DFT results

[HSE06 + transition-state theory with r2SCAN prefactors] interstitial H in amorphous In-Ga-Zn oxide (In:Ga:Zn = 1:2:1), 171-atom sample no. 8 (remark: a learned potential made the glass; the activation energy is too high, to judge by measurements): log10 D (cm²/s) at 100 °C, q = +1 = -23.3, log10 D (cm²/s) at 200 °C, q = +1 = -18.6, log10 D (cm²/s) at 300 °C, q = +1 = -15.5, log10 D (cm²/s) at 400 °C, q = +1 = -13.3
[LAK + defect scattering theory] Hf-Al compound HfAl in No. 63, point defect Hf_Al (remark: not checked against measurements): direction-averaged residual resistivity per atomic percent in the dilute limit = 30.6 μΩ cm per at.%
[harmonic transition-state theory on rev-vdW-DF2] the reaction CH2NH2* → CHNH2* + H* on Al-terminated Al3Ti(110) (remark: this method missed its lab check on barriers): log10 k_fwd (s⁻¹) at 200 °C = 3.9, log10 k_fwd (s⁻¹) at 300 °C = 5.5, log10 k_fwd (s⁻¹) at 400 °C = 6.6, log10 of the site-normalized backward rate constant in s⁻¹ at unit coverages, 300 °C = 10.6
[r2SCAN] InGaZnO₄ quenched into the amorphous state at 3 K ps⁻¹, Zn atom (bonded to 4 O; to 5 O without the defect; 2.55 Å from the defect) at an O vacancy holding two H (charge +2; as one H on metal and a hydroxyl; the missing O was bonded to 3 In and 1 Zn; nearest metals In at 2.1 Å, In at 2.1 Å, In at 2.6 Å, Zn at 2.7 Å and Ga at 3.2 Å) (remark: not checked against measurements; a learned potential made the glass; without the cell's charged background, about 0.2 eV higher per unit of positive charge; with the core hole its sign may differ): Zn 1s XPS binding energy shift (initial-state approximation) referenced to the mean of all Zn sites in the defect-free film = 0.13 eV, initial-state chemical shift of the Zn 1s XPS binding energy from the same atom's defect-free value = 0.25 eV
[PBEsol ΔSCF on HSE06 geometries] a-Al₂O₃/a-InGaZn₄O₇ stack, Zn atom (bonded to 5 O at 1.96 to 2.25 Å; 2.4 Å into the amorphous InGaZn4O7 from the interface) in a stack (remark: atoms' shifts narrowly missed their lab check; one small model of the interface): EB − ⟨EB⟩ for Zn 2p (average taken inside the amorphous InGaZn₄O₇) = -0.22 eV, initial-state contribution to the Zn 2p core-level shift relative to the mean line inside the amorphous InGaZn₄O₇ = -0.29 eV, final-state contribution to the Zn 2p core-level shift relative to the mean line inside the amorphous InGaZn₄O₇ = 0.07 eV
[rev-vdW-DF2] Ag cluster with 6 atoms on a free-standing MoS₂ single layer containing V_S at one in 16 top S sites, lowest total energy among the structures sampled, no cluster-surface reaction (remark: the same calculation in r2SCAN+rVV10 missed its lab check; each separated part has a vacancy of its own): energy gain per atom on clustering of isolated adatoms (positive if clustering is favorable) = -0.42 eV, reaction energy for cluster(N) → cluster(N−1) + isolated adatom, all adsorbed = -0.31 eV, E_4 + E_2 − EN (adsorbed clusters, N the total number of atoms) = 0.35 eV, E_3 + E_3 − EN (adsorbed clusters, N the total number of atoms) = -0.43 eV
[RPBE ΔSCF on r2SCAN+rVV10 geometries] bare NiSi (010) substrate (Pnma axes, b < a, c), C atom (in C3NiO3; bonded to O and Ni; one of 2 alike) of reacted Ni(CO)4 (split into C3NiO3 (on Ni and Si) and CO (on Ni)), surface coverage 0.89 nm⁻² (remark: its lab check passed, but had no case like this; the thin slab distorts; the surface is metastable, as it has a lower form; other products may be lower): Fermi-referenced C 1s XPS binding energy calibrated to a single measured peak = 286.05 eV
[HSE06 ΔSCF on r2SCAN+rVV10 geometries] hydroxylated m-HfO₂(-111) with terminal and bridging OH coverages of 2.3 and 2.3 nm⁻², surface Hf atom (bonded to 6 O, and to O of the adsorbate; 1.8 Å below the adsorbate-free surface's top heavy atom) beside intact adsorbed EtCOOH, surface coverage 0.76 nm⁻² (remark: its lab check passed, but had no case like this; its calibration, in a metal, may not carry over; at best metastable, as a reacted form is lower; less sure for a transition metal in a compound): Hf 4f7/2 binding energy (referenced to the vacuum level of the adsorbate-free surface, calibrated to one measured line) = 21.53 eV
[r2SCAN+rVV10 on rescaled r2SCAN geometries] CoSi (cobalt silicide) in No. 198, interstitial carbon (Cᵢ) diffusion (remark: not checked against measurements): classical energy barrier to three-dimensional migration (no ZPE) = 0.63 eV, 3D diffusion barrier with r2SCAN zero-point correction = 0.59 eV
[HSE06] N_O in amorphous In-Ga oxide (In:Ga = 1:1), O site, pre-defect bonds 1.82/2.01 Å to Ga and 2.16/2.20 Å to In, EF = EC, vs. ½N₂ and ½O₂ (remark: a learned potential made the glass; not checked against measurements, and a related check on crystals missed; one site in one model; includes a lasting rearrangement of the glass): formation energy at charge -1 = 4.08 eV
[ωB97M-V//r2SCAN+rVV10] hydrogen-terminated Si(001)-2×1 surface, reaction AsH3(g) + H* → AsH2* + H2(g) (exchange with a surface group; the two bonds swap partners) at a surface Si atom, slab model with a 2.36 nm² lateral cell (remark: not checked against measurements): adsorption energy before reaction (negative if bound) = -0.28 eV, overall reaction energy, from separated reactants to separated products = -0.36 eV, energy of the adsorbed products relative to the separated reactants, before desorption = -0.39 eV, energy required to desorb the gaseous product = 0.03 eV
[RPBE//rev-vdW-DF2] the reaction AlH2(Me-amd)* → AlH(Me-amd)* + H* on Ir(111), Me-amd: N,N'-dimethylacetamidinate: transition-state energy referenced to the vapor-phase reactant = -3.01 eV
[r2SCAN+rVV10] β-phase Si₃N₄ (0001) surface with areal densities of 6.0 NH₂/nm² and 6.0 NH/nm², band of the Si-H stretch of SiH3 bonded to N (2 modes per cell) at the reacting site after the step N-H* + SiH3(NiPr2) → N-SiH3* + HNiPr2, computational cell 1.5 nm² in area (remark: such values missed their lab check in r2SCAN+rVV10; the product may have lower forms): lowest harmonic normal-mode frequency within the band = 2178 cm-1, upper end of the band's harmonic frequency range = 2206 cm-1, harmonic vibrational frequency for an electric field normal to the surface = 2202 cm-1, ν̃_harm for in-plane polarised light = 2185 cm-1
[r2SCAN] Ru-Al compound RuAl in No. 221, shear plane (110), shear direction [001], constant isotropic confining pressure 4 GPa, all other stresses relaxed, stress and strain zeroed after pressurization (remark: not checked against measurements; run without spin, though a magnetic state lies lower at the highest stress; approximate; only a few wavevectors were tested): ideal strength (true stress, limited by phonon instability) = 19.1 GPa, engineering shear strain at the onset of instability = 18.3 %
[r2SCAN+rVV10] clean Ge(001)-2×1, strained by −3.0% in its plane, reaction SiH4(g) → SiH3* + H* (dissociative adsorption) at the two atoms of one dimer (bare Ge and bare Ge), 2.41 nm² cell: zero-point vibrational contribution to the activation energy out of the adsorbed precursor state = -0.04 eV, zero-point energy correction to the transition-state energy relative to the separated reactants = -0.01 eV, ZPE correction to the adsorption energy of the unreacted adsorbed state = 0.03 eV, ΔE_ZPE of the product state, referenced to the separated reactants = 0.04 eV
[r2SCAN] amorphous oxide with a metal composition of In:Ga:Zn = 4:1:1, Zn atom (bonded to 4 O; 3.00 Å from the defect) at an O vacancy holding one H (charge +1; as H on metal; the missing O was bonded to 3 In and 1 Ga; nearest metals In at 2.1 Å, Ga at 2.2 Å, In at 2.3 Å, In at 2.7 Å and Zn at 3.0 Å) (remark: such values missed their lab check; a learned potential made the glass): ⁶⁷Zn quadrupole coupling C_Q (eQV_zz/h) = 25.4 MHz, quadrupole asymmetry parameter η = 0.84
[HSE06 on r2SCAN geometries] amorphous oxide with a metal composition of In:Ga:Zn = 2:1:1, O atom (of a hydroxyl; neighbours Ga at 1.98 Å (which has 5 O), In at 2.32 Å (5 O), In at 2.34 Å (5 O); H at 0.986 Å; 0.99 Å from the defect) at interstitial H (charge +1; as a hydroxyl; nearest metals Ga at 2.4 Å, In at 2.7 Å, In at 2.8 Å, Ga at 2.9 Å and Zn at 3.0 Å) (remark: such values missed their lab check; a learned potential made the glass): ¹⁷O C_Q = -4.84 MHz, quadrupole asymmetry parameter η = 0.61
[binary-encounter-Bethe (BEB) theory on Hartree-Fock orbitals with an ωB97M-V threshold] gaseous MoCl2Br3, name: tribromodichloromolybdenum (remark: not checked against measurements; its ionization threshold is unsure; Hartree-Fock's electronic state may differ from DFT's): peak electron-impact TICS = 20.9 Å², electron ionization (EI) cross-section peak energy = 68 eV
[LC-ωPBE-D3(BJ)/SMD//B3LYP-D4] Si(OSiH₃)₂(OH)–OSiH₃ + H2O (aqueous Si–O cleavage assisted by NH₃, SiO₂ cluster model), 1 M etchant, 3 more waters treated explicitly, associative channel (remark: this method missed its lab check; the change with temperature is unreliable): per-bond log10 TST rate (rate in s⁻¹) for 1 M etchant at T = 80 °C = 2.3
[rev-vdW-DF2] CH₃N(C)CH₂CNCH/Co(0001) (remark: this method missed its lab check): formation energy w.r.t. CH₄(g) + NH₃(g) + H₂(g) = 6.38 eV
[RPBE-D3//r2SCAN+rVV10] Hf(NEtMe)4 adsorbed on amorphous SiO2 with 4.1 Si-CH3 per nm², adsorbed without dissociation, 0.69/nm² (remark: not checked against measurements; one small patch, and a learned potential made the glass): adsorption energy (negative if bound) = -0.94 eV
[scalar-relativistic LDA] isolated neutral Fe–Rh atom pair, head-on approach along the lowest potential curve found, at the stated c.m. energy (remark: not checked against measurements): distance of closest approach at 1 eV = 1.547 Å, distance of closest approach at 3 eV = 1.497 Å, distance of closest approach at 10 eV = 1.380 Å, distance of closest approach at 30 eV = 1.216 Å, distance of closest approach at 100 eV = 1.005 Å, distance of closest approach at 300 eV = 0.801 Å
[rev-vdW-DF2] CCHCHCHCO adsorbed on Ni(111) (remark: this method missed its lab check): formation energy w.r.t. CH₄(g) + H₂O(g) + H₂(g) = 5.70 eV
[ωB97M-V] gas-phase reaction BiH2Br → BiH + HBr (remark: not checked against measurements; spin-contaminated; the products need a change of spin): enthalpy of activation, ΔH‡, at T = 298 K for one step = 133.0 kJ mol⁻¹, ΔG‡ (298 K, 1 bar), one step = 131 kJ mol⁻¹, ΔG‡ (500 K, 1 bar), one step = 129 kJ mol⁻¹, ΔG‡ (700 K, 1 bar), one step = 128 kJ mol⁻¹, ΔS^‡ for one step at 298 K, 1 bar = 8 J/(mol K)